compound; case; functional; remark; result
free-standing TiO2 in the rutile structure (P42/mnm, (110) slab, thickness = 6 cation layers); 2×1 surface cell, unpassivated surfaces, 1 Ba_Ti and 1 V_O per 38 Å² supercell, dopants in the first (outermost) cation layer; PBEsol on r²SCAN+rVV10 geometries; not checked against measurements; "solution energy (taking up rock-salt BaO and giving off rutile TiO2) -0.615 eV per Ba; doping-induced shift of the dopant-side vacuum level relative to the far-side vacuum level -1.20 eV"
a free-standing (100) film of 6 cation layers cut from polar orthorhombic (Pca21) ZrO2; polar axis c, 1×2 cell, bare, doped with 1 Ba for Zr and 1 O vacancy per 51 Å² cell, dopants in the second cation layer; r²SCAN+rVV10; "not checked against measurements; includes a lasting rearrangement of the host"; "Ba solution energy with rock-salt BaO as the Ba source and monoclinic ZrO2 as the sink 0.901 eV per Ba; doping-induced shift of the dopant-side vacuum level relative to the far-side vacuum level 0.00 eV"